First-principles data

Crystal  Space group  Case  Functional  Remark  Result
Hf0.5Zr0.5O2:Ga (6.25 cat%) in the monoclinic P21/c phase with compensating V_O on 1.56% of sites  -  clamped to the polar phase's (001) plane at +2% biaxial strain, in its own lowest orientation, one quasi-random Hf15Zr15Ga2O63 cell  LDA  not checked against measurements  energy relative to the polar Pca21 film -68.6 meV per formula unit
gas-phase ion-pair formation e⁻ + Mg(NMe2)(OH) → Mg(OH)⁺ + NMe2⁻ + e⁻  -  -  ωB97M-V//ωB97X-D3(BJ)  not checked against measurements  thermochemical threshold energy at 0 K 9.76 eV
h-BN-like AlN with 12.5% Hf and 4.17% compensating vacancies on the cation sublattice, constrained to be planar  -  stress-free, one quasi-random Al40Hf6N48 cell  r2SCAN+rVV10  not checked against measurements  energy relative to the wurtzite phase 136.2 meV per formula unit
perfect crystal of fcc Ir  -  pulled normal to (111) at 0 K with the lateral lattice held and no shear, in its smallest cell, which allows no slip  PBEsol  not checked against measurements  ideal tensile strength (the highest normal stress) 56.1 GPa
6-atom Al cluster on Ru(0001), with a full layer of H in fcc hollows  -  lowest form found, unreacted with the surface  r2SCAN+rVV10  this method missed its lab check; a larger cell may hold a lower, longer shape; rests on an intact structure that is metastable against reacting with the surface  binding energy per atom against isolated adatoms (positive if bound) 0.56 eV; energy to detach one atom as an isolated adatom 0.79 eV; energy per atom relative to the bulk metal 0.17 eV; binding energy per atom against free atoms (positive if bound) 3.57 eV; energy to split into adsorbed clusters of 4 and 2 atoms 0.65 eV; energy to split into adsorbed clusters of 3 and 3 atoms 0.45 eV
amorphous In-Ga-Zn-O (In:Ga:Zn = 1:3:2)  -  In atom (bonded to 5 O and 1 H; to 6 O without the defect; 1.95 Å from the defect) at interstitial H (charge -1; as H on metal; nearest metals Zn at 1.9 Å, In at 1.9 Å, Ga at 2.6 Å, In at 2.8 Å and Zn at 2.8 Å)  r2SCAN  such values missed their lab check, which had only other elements; a learned potential made the glass; usually not the lowest form at this charge; includes a lasting rearrangement of the glass  quadrupole coupling C_Q of ¹¹⁵In 162 MHz; field-gradient asymmetry η 0.17
a parallel bilayer of MoSe2 sliding from AbA BcB to AbA CaC stacking  -  at +2% biaxial strain, sites lettered from the bottom, anions in capitals  rev-vdW-DF2  not checked against measurements; sensitive to the choice of valence shells  interlayer binding energy 22.34 meV/Å²; sliding barrier 19.08 meV per unit cell; sliding barrier per area 1.952 meV/Å²; peak interlayer shear stress 511 MPa
clean (110) surface of RuAl  -  surface Ru atom (bonded to 6 Al and 4 Ru, and to Cl of the adsorbate; 0.1 Å above the adsorbate-free surface's top heavy atom) beside intact adsorbed SiH3Cl, coverage 1.00 per nm²  r2SCAN ΔSCF on r2SCAN+rVV10 geometries  its lab check passed, but had no case like this; its calibration, in a metal, may not carry over; at best metastable, as a reacted form is lower  core-level Ru 3d5/2 binding energy (from the Fermi level, calibrated to one measured line) 278.72 eV
4H-silicon carbide  P63mc  Mn_Si, 4H polytype, quasi-cubic (k) Si site, charge +1, 2 unpaired electrons, no free-carrier scattering, 1e20 defects/cm³  r2SCAN + T-matrix and Boltzmann transport  this method missed its lab check on dopants that give free carriers; the defect's scattering is probably a little low; leaves out scattering by the defect's spin or reorientation  mean phonon-defect scattering rate (2 THz) 0.16 ns⁻¹; mean phonon-defect scattering rate (3 THz) 0.93 ns⁻¹; mean phonon-defect scattering rate (4 THz) 4.0 ns⁻¹; mean phonon-defect scattering rate (6 THz) 120 ns⁻¹; mean phonon-defect scattering rate (8 THz) 120 ns⁻¹; mean phonon-defect scattering rate (12 THz) 72 ns⁻¹
intermetallic PtAl  P213  unsupported Ø 1.2 nm nanowire with [110] axial orientation, made, 54 atoms per repeat, as Al27Pt27, 300 K, current along the wire  PBEsol on rescaled r2SCAN geometries  not checked against measurements  ballistic conductance (Fermi level shifted by -0.2 eV) 2.67 G₀; ballistic conductance (Fermi level shifted by -0.1 eV) 3.00 G₀; ballistic conductance (Fermi level shifted by +0.1 eV) 3.28 G₀; ballistic conductance (Fermi level shifted by +0.2 eV) 3.36 G₀
amorphous In-Ga-Zn-O (In:Ga:Zn = 3:2:1)  -  In atom (neighbours O at 2.09, 2.18, 2.22, 2.22, 2.22 and 2.41 Å; nearest metal Ga at 3.26 Å; 6.27 Å from the defect) at an O vacancy holding one H (charge 0; as H on metal; the missing O was bonded to 1 In, 1 Ga and 1 Zn; nearest metals Zn at 1.9 Å, Ga at 1.9 Å, In at 2.2 Å, Ga at 3.3 Å and Ga at 3.8 Å)  r2SCAN  not checked against measurements; a learned potential made the glass; this method's Ga and In couplings were 30 to 70% too small in two measured radicals; the isotropic part lacks core polarization; this form is never the stable one in HSE06  isotropic ¹¹⁵In hyperfine coupling 107 MHz; principal ¹¹⁵In hyperfine value (smallest in size) 103 MHz; principal ¹¹⁵In hyperfine value (middle in size) 104 MHz; principal ¹¹⁵In hyperfine value (largest in size) 113 MHz
zinc blende AlN with Gd on 4.17% of the cation sites  -  stress-free, one quasi-random Al46Gd2N48 cell  r2SCAN+rVV10  not checked against measurements  energy relative to the wurtzite phase 54.5 meV per formula unit
clean W(110) surface  -  C atom (in C2H6N; bonded to 3 H and N; one of 2 alike) of the adsorbed product of the step Hf(NMe2)4 → Hf(NMe2)3* + NMe2*, coverage 0.88 per nm²  r2SCAN ΔSCF on r2SCAN+rVV10 geometries  its lab check passed, but had no case like this; the product may have lower forms  core-level C 1s binding energy (from the Fermi level, calibrated to one measured line) 285.36 eV
gas-phase ligand substitution of MoCl4 with SiH3N(CH3)2, giving Mo(N(CH3)2)Cl3 and releasing SiH3Cl  -  -  ωB97M-V//ωB97X-D3(BJ)  -  Eckart tunneling factor at the highest transition state (100 °C) 1; Eckart tunneling factor at the highest transition state (200 °C) 1; Eckart tunneling factor at the highest transition state (300 °C) 1; Eckart tunneling factor at the highest transition state (400 °C) 1
gas-phase dissociative ionization e⁻ + i-C3F7OCH3 → i-C3F7⁺ + OCH3 + 2 e⁻  -  parent molecule: heptafluoroisopropyl methyl ether  ωB97M-V//ωB97X-D3(BJ)  -  thermochemical threshold energy at 0 K 13.82 eV
a-SiO2 slab with 4.1 surface OH per nm²  -  tetraisopropoxohafnium adsorbed on a full inhibitor layer of acetic acid (bound by AcOH + OH* → C2H3O2* + H2O; 3.4 per nm²), 1.45 nm² cell, gas at 10 Pa  transition-state theory on ωB97M-V//r2SCAN+rVV10  not checked against measurements; one patch of a glass that a learned potential made; the slab has a lower form; with estimated vibrations  log10 of the equilibrium fractional coverage by the intact molecule, ignoring reactions (250 °C) -1.9